Calculated properties

Q: What does HSE06//r2SCAN+rVV10 give for the reaction H2O(g) → O(surface) + H2(g) on O adsorbed at 6.3 per nm² on Ge(100)-(2×1) with one Cl terminating each dimer atom (1.28 nm² surface cell) (remark: r2SCAN+rVV10 missed its lab check on metals; a rebuilt layer, which a real surface needn't reach)?
A: The mean reaction energy between zero coverage and this coverage is 0.34 eV.

Q: What does RPA@PBEsol//r2SCAN+rVV10 give for the reaction HF(g) → HF(surface, split or whole) on 4H-SiC(000-1) terminated by one H per top-layer C atom, after adsorption of 6.1 HF nm⁻² (0.98 nm² surface cell) (remark: r2SCAN+rVV10 missed its lab check on metals; a rebuilt layer, which a real surface needn't reach; on the hexagonally stacked one of this polytype's two terraces)?
A: The mean reaction energy between zero coverage and this coverage is -1.14 eV.

Q: What does RPBE//r2SCAN+rVV10 give for the reaction 1/2 Cl2(g) → Cl(surface) on initially bare Ru(10-10), after adsorbing 4.4 Cl per nm² (0.92 nm² cell) (remark: r2SCAN+rVV10 missed its lab check; its electronic state is in doubt; r2SCAN+rVV10's magnetism here may be an artefact)?
A: The mean reaction energy between zero coverage and this coverage is -2.22 eV and the coverage-averaged reaction energy, 2.2 nm⁻² → this coverage is -2.22 eV.

Q: What does RPBE//r2SCAN+rVV10 give for the reaction OH(surface) + HF(g) → F(surface) + H2O(g) on GaN(10-10), with one OH on each top Ga and one H on each top N, after replacing 4.1 OH per nm² by F (0.99 nm² cell) (remark: not checked against measurements)?
A: The mean reaction energy between zero coverage and this coverage is -0.33 eV and the coverage-averaged reaction energy, 2.0 nm⁻² → this coverage is -0.33 eV.

Q: What does HSE06//r2SCAN+rVV10 give for the reaction HCl(g) → HCl(surface, split or whole) on Si(111)-(2×2) with adatoms and rest atoms, originally bare, with an adsorbed HCl density of 0.7 nm⁻² (1.53 nm² surface cell) (remark: r2SCAN+rVV10 missed its lab check on metals; a rebuilt layer, which a real surface needn't reach)?
A: The mean reaction energy between zero coverage and this coverage is -2.97 eV.

Task: estimate the rev-vdW-DF2//r2SCAN+rVV10 result for the reaction OH(surface) + 1/2 Br2(g) → Br(surface) + 1/2 O2(g) + 1/2 H2(g) on AlN(10-10) terminated by one OH per top Al and one H per top N, after OH→Br substitution of 1.1 per nm² (0.93 nm² surface cell) (remark: not checked against measurements; the starting surface has a lower form).
Answer: mean reaction energy between zero coverage and this coverage 1.84 eV

Task: estimate the RPBE//r2SCAN+rVV10 result for the reaction H2O(g) → O(surface) + H2(g) on initially bare Ag(100), after adsorbing 12.0 O per nm² (1.33 nm² cell) (remark: r2SCAN+rVV10 missed its lab check; a rebuilt layer, which a real surface needn't reach).
Answer: mean reaction energy between zero coverage and this coverage 2.31 eV

Q: What does rev-vdW-DF2//r2SCAN+rVV10 give for the reaction H2S(g) → S(surface) + H2(g) on W(110) surface carrying 7.1 adsorbed sulfur atoms per nm², with no termination before adsorption (0.85 nm² surface cell) (remark: r2SCAN+rVV10 missed its lab check)?
A: The mean reaction energy between zero coverage and this coverage is -2.91 eV.

Q: What does rev-vdW-DF2//r2SCAN+rVV10 give for the reaction O(g) → O(surface) on Rh(111) surface carrying 16.1 adsorbed oxygen atoms per nm², with no termination before adsorption (0.75 nm² surface cell) (remark: r2SCAN+rVV10 missed its lab check; r2SCAN+rVV10's magnetism here may be an artefact)?
A: The mean reaction energy between zero coverage and this coverage is -4.43 eV.

Q: What does RPBE//r2SCAN+rVV10 give for the reaction N(surface) + 3/2 Cl2(g) → 3 Cl(surface) + 1/2 N2(g) on initially bare VN(100), after replacing 6.0 N per nm² by 3 Cl each (0.67 nm² cell) (remark: not checked against measurements; a rebuilt layer, which a real surface needn't reach; its electronic state is in doubt)?
A: The mean reaction energy between zero coverage and this coverage is -2.60 eV.

Q: What does rev-vdW-DF2//r2SCAN+rVV10 give for the reaction OH(surface) + 1/2 Br2(g) → Br(surface) + 1/2 O2(g) + 1/2 H2(g) on hydroxyl-terminated monoclinic-phase ZrO2(001) carrying 7.5 bridging OH groups per nm², after 3.7 OH groups per nm² were each replaced by one Br (1.07 nm² surface cell) (remark: not checked against measurements)?
A: The mean reaction energy between zero coverage and this coverage is 1.98 eV.

Q: What does r2SCAN+rVV10 give for the reaction HCl(g) → Cl(surface) + 1/2 H2(g) on initially bare Pd(100), after adsorbing 0.8 Cl per nm² (1.21 nm² cell) (remark: this method missed its lab check; its electronic state is in doubt; r2SCAN+rVV10's magnetism here may be an artefact)?
A: The mean reaction energy between zero coverage and this coverage is -1.45 eV.

Task: estimate the rev-vdW-DF2//r2SCAN+rVV10 result for the reaction 1/2 S2(g) → S(surface) on S-covered (0.6 per nm²) rearranged C54-TiSi2(001), starting from the bare surface (1.57 nm² surface cell) (remark: not checked against measurements; a rebuilt layer, which a real surface needn't reach).
Answer: mean reaction energy between zero coverage and this coverage -2.87 eV

Q: What does r2SCAN+rVV10 give for the reaction O(surface) + H2S(g) → S(surface) + H2O(g) on initially bare rutile SnO2(110), after replacing 4.7 O per nm² by S (1.29 nm² cell) (remark: not checked against measurements; sensitive to the slab's thickness)?
A: The mean reaction energy between zero coverage and this coverage is -0.54 eV and the coverage-averaged reaction energy, 3.1 nm⁻² → this coverage is -0.52 eV.

Q: What does r2SCAN+rVV10 give for the reaction 1/2 S2(g) → S(surface) on initially bare Mo(211), after adsorbing 8.3 S per nm² (0.97 nm² cell) (remark: this method missed its lab check; a rebuilt layer, which a real surface needn't reach; r2SCAN+rVV10's magnetism here may be an artefact)?
A: The mean reaction energy between zero coverage and this coverage is -3.49 eV and the coverage-averaged reaction energy, 6.2 nm⁻² → this coverage is -2.86 eV.

Q: What does RPBE//r2SCAN+rVV10 give for the reaction HCl(g) → HCl(surface, split or whole) on initially pristine α-MoO3(010) with HCl adsorbed at 1.5 nm⁻² (1.29 nm² surface cell) (remark: not checked against measurements; the slab may be too thin)?
A: The mean reaction energy between zero coverage and this coverage is 0.12 eV and the coverage-averaged reaction energy, 0.8 nm⁻² → this coverage is 0.11 eV.

Q: What does RPBE//r2SCAN+rVV10 give for the reaction HI(g) → I(surface) + 1/2 H2(g) on initially bare Si-Co-Si-trilayer-terminated CoSi2(111) after adsorption of 0.9 I per nm² (1.10 nm² surface cell) (remark: not checked against measurements)?
A: The mean reaction energy between zero coverage and this coverage is -0.98 eV.

Q: What does HSE06//r2SCAN+rVV10 give for the reaction 1/2 H2(g) → H(surface) on Si0.5Ge0.5(100) p(2×2) buckled-dimer surface with 3.3 H atoms nm⁻² adsorbed on the initially clean surface (1.23 nm² surface cell) (remark: r2SCAN+rVV10 missed its lab check on metals; one random arrangement of the alloy)?
A: The mean reaction energy between zero coverage and this coverage is -0.82 eV and the coverage-averaged reaction energy, 1.6 nm⁻² → this coverage is -0.85 eV.

Task: estimate the HSE06//r2SCAN+rVV10 result for the reaction H2O(g) → O(surface) + H2(g) on diamond(111), with one H on each top C atom, after adsorbing 9.1 O per nm² (0.88 nm² cell) (remark: r2SCAN+rVV10 missed its lab check on metals).
Answer: mean reaction energy between zero coverage and this coverage 0.90 eV

Q: What does RPBE//r2SCAN+rVV10 give for the reaction HCl(g) → HCl(surface, split or whole) on rearranged configuration of a-SiO2 with free surface OH after HCl adsorption at 5.5 molecules/nm² (1.45 nm² surface cell) (remark: not checked against measurements; a rebuilt layer, which a real surface needn't reach; its edge-sharing tetrahedra may be unusually reactive; one patch of a glass that a learned potential made)?
A: The mean reaction energy between zero coverage and this coverage is -0.50 eV and the coverage-averaged reaction energy, 4.1 nm⁻² → this coverage is -0.18 eV.

Q: What does rev-vdW-DF2//r2SCAN+rVV10 give for the reaction HF(g) → HF(surface, split or whole) on fluorinated anatase TiO2(001) with 4.7 terminal F per nm², after adsorption of 6.2 HF per nm² (1.28 nm² surface cell) (remark: not checked against measurements; a rebuilt layer, which a real surface needn't reach)?
A: The mean reaction energy between zero coverage and this coverage is -1.05 eV and the coverage-averaged reaction energy, 4.7 nm⁻² → this coverage is -0.91 eV.

Q: What does r2SCAN+rVV10 give for the reaction S(g) → S(surface) on initially bare Al(100), after adsorbing 0.8 S per nm² (1.27 nm² cell) (remark: this method missed its lab check)?
A: The mean reaction energy between zero coverage and this coverage is -4.85 eV.

Task: estimate the HSE06//r2SCAN+rVV10 result for the reaction N(surface) + 3 HBr(g) → 3 Br(surface) + NH3(g) on initially bare β-Si3N4(10-10), after replacing 1.5 N per nm² by 3 Br each (1.32 nm² cell) (remark: not checked against measurements; a rebuilt layer, which a real surface needn't reach).
Answer: mean reaction energy between zero coverage and this coverage -5.17 eV and coverage-averaged reaction energy, 0.8 nm⁻² → this coverage -3.35 eV

Task: estimate the rev-vdW-DF2//r2SCAN+rVV10 result for the reaction I(g) → I(surface) on I-covered TiN(100) at a coverage of 5.6 I atoms/nm², starting from the clean surface (0.71 nm² surface cell) (remark: not checked against measurements).
Answer: mean reaction energy between zero coverage and this coverage -2.69 eV